Calculated properties

crystal & space group & case & functional & remark & result \\
\hline
monoclinic HfO2 & P21/c & S on O's site next to S on O's site, charge +1, spin 1/2, on the O site with 3 Hf at a mean 2.08 Å and the O site with 3 Hf at a mean 2.08 Å, about C1 symmetry, nucleus: Hf with 6 O at 2.04 to 2.25 Å and 1 S at 2.55 Å, 5.09 Å from the atom with the most spin & HSE06 & this charge is never the stable one; the isotropic part lacks core polarization & isotropic ¹⁷⁷Hf hyperfine coupling a 89.5 MHz; axial ¹⁷⁷Hf hyperfine coupling b (A∥ = a + 2b) 9.74 MHz \\
the reaction HCO* → CO* + H* on Al-terminated NiAl(100) & - & - & r²SCAN+rVV10//rev-vdW-DF2 & not checked against measurements & reaction energy (each species adsorbed separately) 0.51 eV \\
monoclinic P21/c Hf0.5Zr0.5O2 with 6.25% cation-site Na doping and 4.69% of O sites vacant for charge compensation & - & stress-free, one quasi-random Hf15Zr15Na2O61 cell & r2SCAN & not checked against measurements & theoretical band gap (counting any defect levels) 4.12 eV \\
hydroxylated α-cristobalite SiO2(101) (single silanols, 4.9 OH/nm²) & - & reaction Zr-O-H* + InMe3 → Zr-O-InMe2* + CH4 (next cycle's ligand exchange; following O-H* + ZrCl4 → O-ZrCl3* + HCl and then O-ZrCl3* + H2O → O-ZrCl2(OH)* + HCl and then O-ZrCl2(OH)* + H2O → O-ZrCl(OH)2* + HCl and then O-ZrCl(OH)2* + H2O → O-Zr(OH)3* + HCl; the grafted Zr is bonded to one O and one OH of the surface), 1.63 nm² cell & transition-state theory on HSE06-D3(BJ)//r²SCAN+rVV10 & r2SCAN+rVV10 missed its lab check on barriers & log10 of the rate constant of crossing the barrier in s⁻¹ (from the adsorbed state, 300 °C) 6.9; log10 of the rate constant of crossing the barrier in s⁻¹ (from the adsorbed state, 400 °C) 7.5 \\
Al3Ni2 & P-3m1 & vacancy-mediated Ru diffusion, on Al's site, paired with a vacancy of Al & optB86b-vdW on r²SCAN geometries & the same calculation in r2SCAN missed its lab check & activation energy of diffusion at a fixed vacancy concentration 0.96 eV \\
amorphous InGaZnO4 & - & Ga atom (neighbours O at 1.81, 1.88, 1.90 and 2.16 Å; nearest metal Zn at 2.98 Å; 2.13 Å from the defect) at an O vacancy with one H 3.5 Å away (charge 0; as H on metal; the missing O was bonded to 1 In, 1 Ga and 2 Zn; the metals nearest to the vacant site are Zn at 1.6 Å, Ga at 2.1 Å, Zn at 2.2 Å, Zn at 2.2 Å and Zn at 3.6 Å) & LAK on r²SCAN geometries & a learned potential made the glass; this form is never the stable one in HSE06 & net s spin on the atom (in its PAW sphere) 0.010 electrons; net p spin on the atom (in its PAW sphere) 0.040 electrons; net d spin on the atom (in its PAW sphere) 0.014 electrons \\
monoclinic zirconia & - & Ni_Zr defect, charge +2, spin 1, about C1 symmetry, nucleus: O with 1 Ni at 1.92 Å and 2 Zr at 2.38 to 2.55 Å, with the most spin & r²SCAN on HSE06 geometries & a lower, rearranged state exists; in a test radical the isotropic part was over 25% off the all-electron value & isotropic ¹⁷O hyperfine coupling a -56.4 MHz; axial ¹⁷O hyperfine coupling b (A∥ = a + 2b) -58.9 MHz \\
gas-phase dissociative ionization e⁻ + NbF5(OMe2) → NbF4(OMe2) + F⁺ + 2 e⁻ & - & - & r²SCAN-D4//ωB97X-D3(BJ) & not checked against measurements & thermochemical threshold energy at 0 K 23.20 eV \\
germanium & - & N_Ge-V_Ge associate, at the measured lattice, charge 0, spin 1/2, about Cs symmetry, nucleus: Ge with 4 Ge at 2.45 to 2.47 Å, 2.47 Å from the atom with the most spin, mean of 2 alike & r²SCAN on HSE06 geometries & probably depends on the cell's size; sensitive to the k-mesh; rough, as it's sensitive to the k-mesh; the isotropic part lacks core polarization & isotropic ⁷³Ge hyperfine coupling a -7.52 MHz; axial ⁷³Ge hyperfine coupling b (A∥ = a + 2b) -2.29 MHz \\
3C-silicon carbide & - & W_Si defect, neutral, 2 unpaired electrons, 1e20 defects/cm³ & PBEsol (partly with r²SCAN force constants) + T-matrix and Boltzmann transport & the same calculation in r2SCAN missed its lab check; leaves out scattering by the defect's spin or reorientation; from a small supercell, whose images affect the defect strongly; the force constants are rough; sensitive to a small gap between the defect's levels & lattice thermal conductivity at 300 K (with only the defect's mass change) 165 W/(m K); lattice thermal conductivity at 300 K (with only the defect's force-constant change) 274 W/(m K) \\
CH3CHC on Rh(100) & - & - & rev-vdW-DF2 & - & net Bader charge on the adsorbate -0.35 e; work function change on adsorption (one adsorbate per 1.16 nm²) -0.41 eV; highest harmonic wavenumber of the adsorbate 2999 cm-1 \\
a-InZnO (In:Zn = 2:1) & - & O atom (bonded to 2 In and 2 Zn; 3.35 Å from the defect) at interstitial H (charge -1; as H on metal; nearest metals Zn at 1.7 Å, In at 2.1 Å, In at 3.0 Å, Zn at 3.3 Å and In at 3.9 Å) & r2SCAN & such values missed their lab check; a learned potential made the glass; usually not the lowest form at this charge & quadrupole coupling C_Q of ¹⁷O 2.69 MHz; field-gradient asymmetry η 0.33 \\
MgO & Fm-3m & Au on Mg's site, net spin 1 μB at charge 0 and 0 μB at charge -1 & DD-r²SCAN & such values missed their lab check & vertical emission energy if radiative (electron capture at charge 0) 2.57 eV; vertical photoionization energy (electron release from charge -1) 5.53 eV; vertical emission energy if radiative (hole capture at charge -1) 3.09 eV; vertical photoionization energy (hole release from charge 0) 6.05 eV \\
PtSSe/PtS2 van der Waals bilayer sliding from AbC AbC to AbC BcA stacking, upper PtSSe layer with Se facing PtS2, S facing vacuum and Pt in between & - & sites lettered from the bottom, anions in capitals, strained to a common lattice & optB86b-vdW & not checked against measurements & lattice constant 3.582 Å; change in the electrostatic potential step (vacuum above minus below) -72.6 mV; switchable 2D polarization (half the magnitude of the change in the vertical dipole per area) 0.321 pC/m \\
Zn/Si co-substituted GaN in the layered hexagonal phase, kept flat, with cation-site fractions of 8.33% and 8.33%, respectively & - & clamped to the wurtzite phase's (0001) plane at +2% biaxial strain, one quasi-random Ga40Zn4Si4N48 cell & HSE06 on r²SCAN+rVV10 geometries & not checked against measurements & energy relative to the wurtzite film 468.5 meV per formula unit \\
SiCl2N(CH3)2 bound to the Si-terminated (210) face of HfSi (unit cell with b < c < a) & - & - & rev-vdW-DF2 & this method missed its lab check; some starts fell apart, so it may be short-lived & formation energy (against CH4(g), NH3(g), SiH4(g), HCl(g) and H2(g)) -2.25 eV \\